DFT results

| compound | space group | system | method | remark | electron effective mass m* [m₀] | expt. |
|---|---|---|---|---|---|---|
| Cl4CoLi2 | Cmmm | -3% biaxial strain in the (001) plane | DFT (PBE) | doubtful | 7.46 | - |
| AlGa2InS6 | R3 | -1.5% uniaxial strain along [11-20] | DFT-LDA | - | 0.12 | - |
| GaCrO3 | R3c | - | DFT (PBE) | - | 1.85 | - |
| HfO9Sr3Ti2 | P4/mmm | -1.2% uniaxial strain along [001] | r2SCAN meta-GGA | - | 0.68 | - |
| O6SnSr2Zr | P4/mmm | - | DFT (PBE) | - | 0.32 | - |
| W2Mo2S3Se5 | Pm | +2.4% biaxial strain in the (001) plane | GFN1-xTB (tight binding) | - | 0.78 | - |
| GaN4Sc2Y | Cm | - | GLLB-SC | - | 0.40 | - |
| As3Ga4P | P3m1 | at 6 GPa | PW91 | - | 0.14 | GaP0.25As0.75 (alloy, F-43m): electron mass 0.15 m_e (5.7e+18 carriers per cm³, 300 K, n-type, reflectivity and Faraday rotation) |
| NaBiTi2O6 | P4mm | - | LAK | doubtful | 0.95 | - |
| natroxalate (CNaO2) | - | -1% uniaxial strain along [010] | DFT (PBEsol) | - | 3.33 | - |
| As8Ge3K4Na4Si | C2 | -3.6% biaxial strain in the (001) plane, other dimensions held | DFT (PBE) | - | 1.08 | - |
| BaSSe | Cc | - | PBE+D3(BJ) | - | 0.28 | - |
| rubidium chloride | Pm-3m | +1% biaxial strain in the (110) plane, other dimensions held | DFT (PBEsol) | - | 0.36 | unstrained RbCl (rock salt, Fm-3m): electron mass 1.04 m_e (polaron mass) |
| PbS2Sn | R3m | - | r2SCAN meta-GGA | - | 0.40 | - |
| MoO6W | P2_1/m | +2.25% biaxial strain in the (001) plane, other dimensions held | DFT-LDA | - | 0.69 | - |
| S | P3221 | at 4.5 GPa | SCAN | - | 0.82 | - |
| Al2B3N6Sc | P31m | - | DFT (PBEsol) | - | 0.82 | - |
| marcasite-type osmium diantimonide | - | +1% uniaxial strain along [100] | GLLB-SC | - | 0.61 | - |
| monoclinic LiO2Y | - | -2.4% uniaxial strain along [010] | DFT (PBEsol) | - | 0.48 | - |
| BST 50/50 | Amm2 | +1.5% uniaxial strain along [001] | DFT-LDA | - | 0.62 | - |
| AlGaInSb3 | Cm | - | DFT (PBEsol) | doubtful: the gap is so narrow that the bands may be inverted | 0.02 | - |
| MgZn4O5 | I-4m2 | at 5 GPa | DFT (PBEsol) | - | 0.19 | - |
| Al5BN8Sc2 | P3m1 | - | DFT (PBE) | doubtful | 1.08 | - |
| CsCl-type CsI | Pm-3m | at 2 GPa | r2SCAN meta-GGA | - | 0.46 | CsI (CsCl type, Pm-3m) at ambient pressure: electron mass 0.42 m_e (band mass, not polaron mass) |